First-principles data

| crystal | case | functional | remark | atomic s spin population ρs in the PAW sphere [electrons] | p-orbital spin population in the atom's PAW sphere [electrons] |
|---|---|---|---|---|---|
| Ga-Zn-O in the amorphous phase (Ga:Zn at. ratio 1:1) | O atom (neighbours Ga at 1.82 Å (which has 4 O), Ga at 1.85 Å (3 O), Zn at 1.90 Å (4 O); 3.31 Å from the defect) at an O vacancy holding one H (charge 0; as H on metal; the missing O was bonded to 3 Ga; nearest metals Ga at 1.9 Å, Ga at 2.0 Å, Ga at 2.4 Å, Zn at 2.9 Å and Zn at 3.4 Å) | r2SCAN meta-GGA | a learned potential made the glass; it may ionize in a larger cell; this form is never the stable one in HSE06 | 0.011 | 0.032 |